Computed values

According to EAM (force field), the (11-20) surface of 4H-Ag [P63/mmc] (8.6 Å film) has a surface energy of 1.08 J/m². As measured, Ag (Fm-3m) has a mean surface energy of 1.14 J/m² (crystal-vapor).
At the PET-OMat-S (machine-learned potential) level, a (100)-oriented surface of copper molybdate [Cmcm, orthorhombic] (slab thickness = 8.4 Å) shows a surface energy of 1.18 J/m².
According to PET-MAD-S 1.6 (machine-learned potential), a (100)-oriented surface of Sr2Sb [I4/mmm, tetragonal] (slab thickness = 12.4 Å) has a surface energy of 0.53 J/m².
According to HSE12, a (010)-oriented surface of InTeS [P21/c, monoclinic] (slab thickness = 10.4 Å) (remark: doubtful: it includes the strain energy of another functional's geometry) has a surface energy of 0.17 J/m².
At the HISS level, a (111)-oriented surface of K2PtCl6-type potassium hexachlorotitanate (slab thickness = 5.6 Å) (remark: doubtful: it includes the strain energy of another functional's geometry) shows a surface energy of 0.06 J/m².
At the vdW-DF-cx level, the (100) surface of CaScSe2 [P4/nmm] (6.0 Å film) (remark: doubtful: it includes the strain energy of another functional's geometry) shows a surface energy of 1.08 J/m².
According to GGA-PBEsol, the (010) surface of InGa4AsSb4 [Cm] (6.5 Å film) has a surface energy of 0.54 J/m².
According to Stillinger-Weber (force field), a (10-10)-oriented surface of Cd2ZnSe3 [P31m, trigonal] (slab thickness = 18.8 Å) has a surface energy of 0.82 J/m².
At the PET-OMat-S (machine-learned potential) level, the (010) surface of RbAgH2Br4 [I222] (12.1 Å film) (remark: doubtful: the cells may differ in a second way, such as a distortion that only some of them made, so their differences needn't come from the stated change) shows a surface energy of 0.03 J/m².
At the WC level, a (11-20)-oriented surface of YScCS [R3m, rhombohedral] (slab thickness = 7.1 Å) (remark: doubtful: it includes the strain energy of another functional's geometry) shows a surface energy of 1.72 J/m².
At the PET-MAD-S 1.6+D3(BJ) (machine-learned potential) level, a (010)-oriented surface of Y2ScAlN4 [C2/m, monoclinic] (slab thickness = 6.5 Å) (remark: doubtful: the cells may differ in a second way, such as a distortion that only some of them made, so their differences needn't come from the stated change) shows a surface energy of 2.19 J/m².
At the optPBE-vdW level, the (11-20) surface of Sc4Pd2NiZn [R-3m] (11.5 Å film) (remark: doubtful: it includes the strain energy of another functional's geometry) shows a surface energy of 1.29 J/m².
At the mBEEF level, a (100)-oriented surface of YbCr2Si2 [I4/mmm, tetragonal] (slab thickness = 5.6 Å) (remark: doubtful: it includes the strain energy of another functional's geometry) shows a surface energy of 1.19 J/m².
According to SevenNet-0+D3(BJ) (machine-learned potential), a (001)-oriented surface of CsC2N5 [C2/c, monoclinic] (slab thickness = 12.0 Å) has a surface energy of 0.12 J/m².
According to rev-vdW-DF2, a (010)-oriented surface of Ti2WCu4Al [P21/m, monoclinic] (slab thickness = 8.3 Å) (remark: doubtful: it includes the strain energy of another functional's geometry) has a surface energy of 2.14 J/m².
At the SevenNet-l3i5 (machine-learned potential) level, a (010)-oriented surface of Lu4Hf3O12 [P-1, triclinic] (slab thickness = 12.1 Å) shows a surface energy of 1.26 J/m².
According to r²SCAN, the (11-20) surface of BaLaAu4 [P6/mmm] (7.1 Å film) has a surface energy of 0.88 J/m².
At the vdW-DF-cx level, a (10-11)-oriented surface of Ti4C [R-3m, rhombohedral] (slab thickness = 5.1 Å) (remark: doubtful: it includes the strain energy of another functional's geometry) shows a surface energy of 2.42 J/m².
At the r²SCAN level, a (100)-oriented surface of SmSF [P4/nmm, tetragonal] (slab thickness = 3.9 Å) shows a surface energy of 0.44 J/m².
At the HSE level, a (100)-oriented surface of Ag5Cu3 [I4mm, tetragonal] (slab thickness = 3.9 Å) (remark: doubtful: it includes the strain energy of another functional's geometry) shows a surface energy of 0.97 J/m².
According to r²SCAN, a (10-10)-oriented surface of Ti5Co [P63/mmc, hexagonal] (slab thickness = 14.1 Å) has a surface energy of 1.84 J/m².
According to TM, a (10-10)-oriented surface of IrAl2 [P-62m, hexagonal] (slab thickness = 12.3 Å) (remark: doubtful: it includes the strain energy of another functional's geometry) has a surface energy of 2.25 J/m².
According to GGA-PBEsol, a (10-10)-oriented surface of MgLaPd [P-62m, hexagonal] (slab thickness = 6.6 Å) has a surface energy of 1.09 J/m².
According to PET-OMAD-S (machine-learned potential), a (001)-oriented surface of zinc diarsenide [P43212, tetragonal] (slab thickness = 19.3 Å) has a surface energy of 0.41 J/m².